DFT results

Calculations on CdCa3F8 (Pm-3m) with PET-OMAD-S (machine-learned potential) yield an isotropic shear modulus μ (Hill approximation) of 37.93 GPa, a Young's modulus (Voigt–Reuss–Hill average) of 100.1 GPa, a highest Gamma-point phonon wavenumber of the calculated cell of 390.4 cm⁻¹, an excess enthalpy over a mechanical mixture of Fm-3m CaF2 and Fm-3m CdF2 of 0.975 meV per atom, a VRH Poisson's ratio of 0.320 and a longitudinal sound velocity vl (polycrystalline) of 5.963 km/s.

Calculations on PbRhZrLi (F-43m) with DFT-PBEsol yield an isotropic shear modulus μ (Hill approximation) of 58.93 GPa, a Young's modulus (Voigt–Reuss–Hill average) of 153.1 GPa, a C11 of 178.8 GPa, a C12 of 101.3 GPa and a C44 of 78.13 GPa.

With DFT-r2SCAN, we obtain for TiHf2SiO8 (I-4m2) an isotropic shear modulus μ (Hill approximation) of 83.58 GPa, a Young's modulus (Voigt–Reuss–Hill average) of 223.5 GPa, a highest Gamma-point phonon wavenumber of the calculated cell of 974.7 cm⁻¹, an excess enthalpy over a mechanical mixture of I41/amd HfSiO4 and I41/amd HfTiO4 of 11.80 meV per atom, a VRH Poisson's ratio of 0.337 and a longitudinal sound velocity vl (polycrystalline) of 7.059 km/s.

With DFT-PBEsol, we obtain for GaKSi (P63/mmc) an isotropic shear modulus μ (Hill approximation) of 26.39 GPa, a Young's modulus (Voigt–Reuss–Hill average) of 63.57 GPa, a C11 of 119.6 GPa, a C12 of 30.04 GPa and a C13 of 5.28 GPa.

With PET-OMAD-S (machine-learned potential), we obtain for Ta2PdRh3Al2 (I4mm) an isotropic shear modulus μ (Hill approximation) of 99.98 GPa, a Young's modulus (Voigt–Reuss–Hill average) of 258.4 GPa, a highest Gamma-point phonon wavenumber of the calculated cell of 355.4 cm⁻¹, an excess enthalpy over a mechanical mixture of P4/mmm TaRh2Al and P4/mmm TaPd2Al of -4.689 meV per atom, a VRH Poisson's ratio of 0.292 and a longitudinal sound velocity vl (polycrystalline) of 5.330 km/s.

Calculations on ThLi2K2S4 (C2/m) with SevenNet-l3i5 (machine-learned potential) yield an isotropic shear modulus μ (Hill approximation) of 12.65 GPa, a Young's modulus (Voigt–Reuss–Hill average) of 33.07 GPa, a VRH Poisson's ratio of 0.307, a longitudinal sound velocity vl (polycrystalline) of 3.679 km/s, a shear sound speed (polycrystalline) of 1.940 km/s and an elastic Debye temperature θD of 221.3 K.

With MACE-MPA-0+D3(BJ) (machine-learned potential), we obtain for ZrSrP2O8 (C2/m) an isotropic shear modulus μ (Hill approximation) of 38.26 GPa, a Young's modulus (Voigt–Reuss–Hill average) of 94.44 GPa, a VRH Poisson's ratio of 0.234, a longitudinal sound velocity vl (polycrystalline) of 5.529 km/s, a shear sound speed (polycrystalline) of 3.258 km/s and an elastic Debye temperature θD of 444.3 K.

Calculations on In2TeS4 (I4/m) with DFT-PBEsol yield an isotropic shear modulus μ (Hill approximation) of 14.64 GPa, a Young's modulus (Voigt–Reuss–Hill average) of 35.44 GPa, a C11 of 46.14 GPa, a C12 of -4.72 GPa, a C13 of 7.53 GPa and a C33 of 84.71 GPa.

Calculations on Hf3Sb (Pm-3n) with PET-MAD-S 1.6 (machine-learned potential) yield an isotropic shear modulus μ (Hill approximation) of 53.21 GPa, a Young's modulus (Voigt–Reuss–Hill average) of 138.4 GPa, a C11 of 224.8 GPa, a C12 of 60.96 GPa, a C44 of 39.58 GPa and a VRH Poisson's ratio of 0.300.

With MACE-MPA-0 (machine-learned potential), we obtain for Ag2Al2Se2TeS (P1) an isotropic shear modulus μ (Hill approximation) of 15.77 GPa, a Young's modulus (Voigt–Reuss–Hill average) of 42.27 GPa, a highest Gamma-point phonon wavenumber of the calculated cell of 372.7 cm⁻¹, an excess enthalpy over a mechanical mixture of Cc AgAlSeTe and Cc AgAlSeS of 14.93 meV per atom, a VRH Poisson's ratio of 0.340 and a longitudinal sound velocity vl (polycrystalline) of 3.723 km/s.

Calculations on Li3Cl2At (Imm2) with rev-vdW-DF2 yield an isotropic shear modulus μ (Hill approximation) of 6.52 GPa, a Young's modulus (Voigt–Reuss–Hill average) of 17.64 GPa, a VRH Poisson's ratio of 0.352, a longitudinal sound velocity vl (polycrystalline) of 2.908 km/s and a shear sound speed (polycrystalline) of 1.390 km/s.

Calculations on SrAl2S4 (I422) with PET-MAD-S 1.6+D3(BJ) (machine-learned potential) yield an isotropic shear modulus μ (Hill approximation) of 27.84 GPa, a Young's modulus (Voigt–Reuss–Hill average) of 68.64 GPa, a C11 of 67.07 GPa, a C12 of 24.87 GPa, a C13 of 20.38 GPa and a C33 of 134.0 GPa.

With PET-OMat-S (machine-learned potential), we obtain for PrNi2SiGe (Cmcm) (remark: not the ground state) an isotropic shear modulus μ (Hill approximation) of 54.88 GPa, a Young's modulus (Voigt–Reuss–Hill average) of 142.4 GPa, a VRH Poisson's ratio of 0.298, a longitudinal sound velocity vl (polycrystalline) of 5.142 km/s, a shear sound speed (polycrystalline) of 2.760 km/s and an elastic Debye temperature θD of 360.0 K.

With PET-OMat-S (machine-learned potential), we obtain for PdSiGe (Pmn21) an isotropic shear modulus μ (Hill approximation) of 34.60 GPa, a Young's modulus (Voigt–Reuss–Hill average) of 94.13 GPa, a VRH Poisson's ratio of 0.360, a longitudinal sound velocity vl (polycrystalline) of 4.858 km/s, a shear sound speed (polycrystalline) of 2.271 km/s and an elastic Debye temperature θD of 295.5 K.

With PET-OMat-S (machine-learned potential), we obtain for SnCoCe3 (Pm-3m) an isotropic shear modulus μ (Hill approximation) of 18.27 GPa, a Young's modulus (Voigt–Reuss–Hill average) of 49.49 GPa, a C11 of 72.22 GPa, a C12 of 49.08 GPa, a C44 of 24.81 GPa and a VRH Poisson's ratio of 0.355.

Calculations on Sr2Ba2AsSe2I (P2/m) with PET-OMat-S+D3(BJ) (machine-learned potential) yield an isotropic shear modulus μ (Hill approximation) of 20.09 GPa, a Young's modulus (Voigt–Reuss–Hill average) of 50.57 GPa, a highest Gamma-point phonon wavenumber of the calculated cell of 151.9 cm⁻¹, an excess enthalpy over a mechanical mixture of P2/m Ba4AsSe2I and P2/m Sr4AsSe2I of 25.14 meV per atom, a VRH Poisson's ratio of 0.258 and a longitudinal sound velocity vl (polycrystalline) of 3.601 km/s.